DFT results

Calculations on ZnCu₂SiSeS₃ (space group Cm, #8) with the study of doping limits (r2SCAN, against HSE06's band edges) yield an n-type dopability limit below the conduction-band minimum (CBM) of 1.45 eV, a p-type pinning level E_pin − E_VBM of 0.18 eV and a larger of the doping-limit offsets E_C − E_lim(n) and E_lim(p) − E_V of 1.45 eV.
With the study of doping limits (r2SCAN+rVV10, against HSE06's band edges), we obtain for Au2Ga2Te3Se (space group C2) an n-type dopability limit below the conduction-band minimum (CBM) of 0.278 eV.
Calculations on HgAg₂SiS₄ (space group I-42m, #121) with the study of doping limits (r2SCAN, against HSE06's band edges) yield an n-type dopability limit below the conduction-band minimum (CBM) of 0.45 eV, a p-type pinning level E_pin − E_VBM of 0.35 eV and a lower of the n-type and p-type doping limits of 0.35 eV.
With the study of doping limits (r2SCAN, against HSE06's band edges), we obtain for MgGeP₂ (space group I-42d, #122) an n-type dopability limit below the conduction-band minimum (CBM) of 0.18 eV, a p-type pinning level E_pin − E_VBM of 0.39 eV and a lower of the n-type and p-type doping limits of 0.18 eV.
With the study of doping limits (r2SCAN+rVV10, against HSE06's band edges), we obtain for Cu2MgGeTe4 (space group I-42m) an n-type dopability limit below the conduction-band minimum (CBM) of 0.48 eV and a p-type pinning level E_pin − E_VBM of -0.07 eV.
Calculations on LaZn₃As₃ (lanthanum zinc arsenide) (space group Pnma, #62) with the study of doping limits (r2SCAN, against HSE06's band edges) yield an n-type dopability limit below the conduction-band minimum (CBM) of -0.29 eV, a p-type pinning level E_pin − E_VBM of -0.60 eV and a lower of the n-type and p-type doping limits of -0.60 eV.
With the study of doping limits (r2SCAN, against HSE06's band edges), we obtain for La₃NdGa₄O₁₂ (lanthanum neodymium gallium oxide) (space group Pm, #6) an n-type dopability limit below the conduction-band minimum (CBM) of 1.13 eV and a p-type pinning level E_pin − E_VBM of 1.18 eV.
With the study of doping limits (r2SCAN, against HSE06's band edges), we obtain for Ag₂TeO₃ (space group P2₁/c, #14) an n-type dopability limit below the conduction-band minimum (CBM) of 1.40 eV.